Simulation summary

1. Ta2W2Ru (space group I4/mmm): PET-OMat-S (machine-learned potential) (remark: without LO-TO splitting) highest zone-center phonon 205 cm⁻¹